{"formula": "gaseous ZnEt(OSiMe3)", "case": "name: ethyl(trimethylsiloxo)zinc", "xc": "PBE0-D3(BJ)//ωB97X-D3(BJ)", "remark": "not checked against measurements; the ion is at best metastable", "adiabatic electron affinity [eV]": 0.02, "anion vertical detachment energy [eV]": 1.07}
{"formula": "gaseous InMe3(NH3)", "case": "name: amminetrimethylindium", "xc": "r2SCAN-D4//ωB97X-D3(BJ)", "remark": "not checked against measurements; the ion is at best metastable; a dipole-bound anion wouldn't show in this basis", "adiabatic electron affinity (the anion is in loosely held pieces) [eV]": -0.10}
{"formula": "gaseous CH3CH2CHCH2CHCH2", "xc": "ωB97M-V//ωB97X-D3(BJ)", "remark": "not checked against measurements", "adiabatic electron affinity [eV]": 0.16}
{"formula": "gaseous SnH3(iPr)", "case": "name: trihydrido(isopropyl)tin", "xc": "B2GP-PLYP-D3(BJ)//ωB97X-D3(BJ)", "remark": "not checked against measurements; the ion is at best metastable", "adiabatic electron affinity [eV]": -0.61, "anion vertical detachment energy [eV]": 0.93}